Simulation summary

At the rev-vdW-DF2 level, an adlayer of PtCp on Pt(111) (1.29 nm² cell) (remark: lies above a mixture of thinner and denser layers in rev-vdW-DF2) shows a work function (1.6 per nm²) of 4.11 eV, a mean Bader charge per adsorbate (1.6 per nm²) of 0.28 e, a work function (2.3 per nm²) of 4.13 eV, a mean Bader charge per adsorbate (2.3 per nm²) of 0.02 e, a work function (3.9 per nm²) of 3.96 eV and a mean Bader charge per adsorbate (3.9 per nm²) of 0.03 e.
According to rev-vdW-DF2, F adlayer on the mixed Co/Si-terminated CoSi2(110) surface (periodic surface cell of 1.21 square nanometres) has a work function (0.8 per nm²) of 5.24 eV, a mean Bader charge per adsorbate (0.8 per nm²) of -0.87 e, a work function (2.5 per nm²) of 5.49 eV and a mean Bader charge per adsorbate (2.5 per nm²) of -0.87 e.
According to r2SCAN+rVV10, bare Al(110) following nitrogen adsorption, 4.4 × 10¹⁴ cm⁻² N added (in-plane supercell area: 0.90 nm2) (remark: a rebuilt layer, which a real surface needn't reach; this method missed its lab check on level shifts) has a work function of 3.76 eV and a change in work function from the unmodified surface of -0.42 eV.
At the rev-vdW-DF2 level, CH2CHCH2 on Mo(321) (periodic surface cell of 1.11 square nanometres) shows a work function (3.6 per nm²) of 3.60 eV, a mean Bader charge per adsorbate (3.6 per nm²) of -0.92 e, a work function (4.5 per nm²) of 3.66 eV, a mean Bader charge per adsorbate (4.5 per nm²) of -0.80 e, a work function (5.4 per nm²) of 3.67 eV and a mean Bader charge per adsorbate (5.4 per nm²) of -0.83 e.
According to RPBE//r2SCAN+rVV10, TiN(111), with a full layer of O in the places of the next N, after adsorbing 6.5 F per nm² (in-plane supercell area: 0.93 nm2) (remark: a rebuilt layer, which a real surface needn't reach) has a work function of 6.09 eV and a change in work function from the unmodified surface of 0.72 eV.
According to r2SCAN+rVV10, W(110) with a (2×1) array of threefold-coordinated O adatoms at a coverage of 0.5 ML (1.13 nm² periodic slab model) has a work function of 5.13 eV.
According to rev-vdW-DF2, an ethylcyclopentadienyl (EtCp) adlayer on Ir(211) (periodic surface cell of 1.82 square nanometres) has a work function (0.5 per nm²) of 4.92 eV, a mean Bader charge per adsorbate (0.5 per nm²) of -0.09 e, a work function (1.1 per nm²) of 4.48 eV, a mean Bader charge per adsorbate (1.1 per nm²) of -0.14 e, a work function (1.6 per nm²) of 4.12 eV and a mean Bader charge per adsorbate (1.6 per nm²) of -0.16 e.
According to PBEsol on rescaled r2SCAN geometries, a self-supporting film (orientation (110), thickness 3.04 nm) of AlNi (Pm-3m, No. 221) (15-atomic-layer-thick film) (remark: this method missed its lab check on elements' work functions) has a work function of 4.85 eV.
At the RPBE//r2SCAN+rVV10 level, initially bare cubic TaN(100), after replacing 1.3 N per nm² by O (in-plane supercell area: 0.77 nm2) (remark: a rebuilt layer, which a real surface needn't reach; r2SCAN+rVV10's magnetism here may be an artefact; the starting surface has a lower form) shows a work function of 3.76 eV and a change in work function from the unmodified surface of 0.81 eV.
At the r2SCAN+rVV10 level, a coherent epitaxial Pt film on Ag(110) (3 ML) (remark: two layers have merged into one denser, buckled layer) shows a work function of 5.73 eV, a shortest distance from the first layer to substrate Ag of 2.75 Å, a Bader charge per atom of the first layer of -0.20 e, a magnitude of the top layer's Hirshfeld spin moment per atom of 0.00 μB and a top layer's d-band centre relative to the Fermi level of -2.47 eV.
According to r2SCAN+rVV10, pseudomorphic Nb on Os(0001) (2 monolayers) has a work function of 5.20 eV, a shortest distance from the first layer to substrate Os of 2.83 Å, a Bader charge per atom of the first layer of 0.41 e, a magnitude of the top layer's Hirshfeld spin moment per atom of 0.00 μB and a top layer's d-band centre relative to the Fermi level of 0.88 eV.
At the rev-vdW-DF2 level, an adlayer of atomic P on Ni-terminated δ-Ni2Si(100) (axes b < a < c) (1.05 nm² cell) (remark: the surface itself rearranges) shows a work function (11.5 per nm²) of 5.13 eV and a mean Bader charge per adsorbate (11.5 per nm²) of -0.15 e.
According to RPBE on rescaled r2SCAN geometries, a self-supporting film (orientation (111), thickness 0.76 nm) of CoSi (P213, No. 198) (thickness: 12 atomic layers, surfaces: nonequivalent, top termination: Co, cut 0.71 Å above the next Si layer) (remark: this method missed its lab check on elements' work functions) has a work function (mean of the top and bottom faces) of 4.72 eV.
According to r2SCAN+rVV10, pseudomorphic Os on monolayer WS2 (1 monolayer) has a work function of 3.87 eV, a shortest distance from the first layer to substrate S of 2.12 Å, a Bader charge per atom of the first layer of 0.03 e, a magnitude of the top layer's Hirshfeld spin moment per atom of 0.00 μB and a top layer's d-band centre relative to the Fermi level of -0.82 eV.
At the PBEsol on rescaled r2SCAN geometries level, a free-standing 0.92 nm thick (111) film of TiAl (P4/mmm) (indices of the four-atom cell, 4 atomic layers) (remark: this method missed its lab check on elements' work functions) shows a work function of 4.37 eV.
At the r2SCAN+rVV10 level, pseudomorphic Os on Pd(111) (2 monolayers) (remark: the program warned about an electronic state; the slab's magnetism may be an artefact) shows a work function of 5.32 eV, a shortest distance from the first layer to substrate Pd of 2.71 Å, a Bader charge per atom of the first layer of 0.15 e, a magnitude of the top layer's Hirshfeld spin moment per atom of 0.01 μB and a top layer's d-band centre relative to the Fermi level of -1.90 eV.
At the r2SCAN+rVV10 level, pseudomorphic Ru on Mo(100) (1 monolayer) (remark: the slab's magnetism may be an artefact) shows a work function of 4.43 eV, a shortest distance from the first layer to substrate Mo of 2.53 Å, a Bader charge per atom of the first layer of -0.62 e, a magnitude of the top layer's Hirshfeld spin moment per atom of 0.00 μB and a top layer's d-band centre relative to the Fermi level of -1.56 eV.
At the rev-vdW-DF2 level, tetragonal WSi2(112) slab with Si termination and a SiH adsorbate layer (periodic surface cell of 1.24 square nanometres) shows a work function (0.8 per nm²) of 4.48 eV, a mean Bader charge per adsorbate (0.8 per nm²) of 0.05 e, a work function (9.6 per nm²) of 4.47 eV and a mean Bader charge per adsorbate (9.6 per nm²) of 0.00 e.
According to r2SCAN+rVV10, a full inhibitor layer of diethyl sulfide (bound by Et2S → C2H5S* + C2H5*) on clean (0001) facet of Ru (lateral cell area 1.57 nm², 2.5 molecules per square nanometre) (remark: this form may be reached only by further steps) has a work function of 2.96 eV.
According to r²SCAN, a self-supporting film (orientation (110), thickness 0.85 nm) of AlIr (Pm-3m, No. 221) (4-atomic-layer-thick film) (remark: this method missed its lab check on elements' work functions) has a work function of 5.14 eV.
According to rev-vdW-DF2, an adlayer of CH3O on Sc/Si-terminated ScSi(010) (axes c < a < b) (1.16 nm² cell) (remark: the program warned about an electronic state) has a work function (4.3 per nm²) of 3.18 eV, a mean Bader charge per adsorbate (4.3 per nm²) of -0.70 e, a work function (6.0 per nm²) of 3.65 eV, a mean Bader charge per adsorbate (6.0 per nm²) of -0.65 e, a work function (6.9 per nm²) of 3.66 eV and a mean Bader charge per adsorbate (6.9 per nm²) of -0.66 e.
At the r2SCAN+rVV10 level, a coherent epitaxial Al film on Pt(111) (3 ML) (remark: the slab's magnetism may be an artefact) shows a work function of 3.84 eV, a shortest distance from the first layer to substrate Pt of 2.52 Å and a magnitude of the top layer's Hirshfeld spin moment per atom of 0.00 μB.
At the RPBE on rescaled r2SCAN geometries level, a self-supporting film (orientation (100), thickness 0.72 nm) of Cu (Fm-3m, No. 225) (4-atomic-layer-thick film) (remark: this method missed its lab check on elements' work functions) shows a work function of 4.31 eV.
At the rev-vdW-DF2 level, an adlayer of atomic C on Si/Ti-terminated C54-TiSi2(131) (axes a < b < c) (1.11 nm² cell) (remark: the surface itself rearranges; at best metastable in rev-vdW-DF2; may be far too high, as forms that rebuild the surface were set aside) shows a work function (10.9 per nm²) of 4.78 eV and a mean Bader charge per adsorbate (10.9 per nm²) of -2.28 e.
According to r2SCAN+rVV10, a coherent epitaxial Ir film on Au(100) (2 ML) has a work function of 5.90 eV, a shortest distance from the first layer to substrate Au of 2.86 Å, a Bader charge per atom of the first layer of 0.10 e, a magnitude of the top layer's Hirshfeld spin moment per atom of 0.21 μB and a top layer's d-band centre relative to the Fermi level of -2.10 eV.
At the rev-vdW-DF2 level, single V atom on freestanding 1H-TaS2 monolayer with an S divacancy formed by removing the top and bottom S atoms of one column (adsorption site, 46-atom periodic sheet) shows a work function (on the atom's side) of 5.53 eV.
According to r2SCAN+rVV10, a coherent epitaxial V film on Pd(110) (1 ML) (remark: the slab's magnetism may be an artefact) has a work function of 3.86 eV, a shortest distance from the first layer to substrate Pd of 2.52 Å, a Bader charge per atom of the first layer of 0.88 e, a magnitude of the top layer's Hirshfeld spin moment per atom of 2.53 μB and a top layer's d-band centre relative to the Fermi level of 0.58 eV.
According to r2SCAN+rVV10, a coherent epitaxial Co film on Ir(100) (3 ML) has a work function of 4.10 eV, a shortest distance from the first layer to substrate Ir of 2.59 Å, a Bader charge per atom of the first layer of 0.22 e, a magnitude of the top layer's Hirshfeld spin moment per atom of 2.03 μB and a top layer's d-band centre relative to the Fermi level of -1.88 eV.
At the RPBE on rescaled r2SCAN geometries level, a free-standing 1.1 nm thick (11-20) film of Os (P63/mmc) (8 atomic layers) (remark: this method missed its lab check on elements' work functions; the relaxation wasn't fully converged) shows a work function of 4.62 eV.
At the r2SCAN+rVV10 level, a coherent epitaxial V film on W(100) (2 ML) (remark: the slab's magnetism may be an artefact) shows a work function of 3.65 eV, a shortest distance from the first layer to substrate W of 2.69 Å, a Bader charge per atom of the first layer of 0.37 e, a magnitude of the top layer's Hirshfeld spin moment per atom of 1.95 μB and a top layer's d-band centre relative to the Fermi level of 1.05 eV.
According to r2SCAN+rVV10, a coherent epitaxial Zr film on Hf(0001) (3 ML) (remark: the slab's magnetism may be an artefact) has a work function of 4.12 eV, a shortest distance from the first layer to substrate Hf of 3.15 Å, a magnitude of the top layer's Hirshfeld spin moment per atom of 0.95 μB and a top layer's d-band centre relative to the Fermi level of 1.44 eV.
According to r²SCAN, a free-standing 1.24 nm thick (111) film of NiSi2 (Fm-3m) (12 atomic layers, both faces Si-terminated and cut 0.78 Å above the next Ni layer) (remark: this method missed its lab check on elements' work functions) has a work function of 4.64 eV.